| crystal | functional | barrier height from the separately adsorbed reactants [eV] |
|---|---|---|
| reaction of adsorbed N(CH3)2 with adsorbed HCOOH to form adsorbed HN(CH3)2 and HCOO on Mo(111) | RPBE//rev-vdW-DF2 | 0.19 |
| the reaction CH2C* + O* → CHC* + OH* on Ru(0001) | RPBE//rev-vdW-DF2 | 1.89 |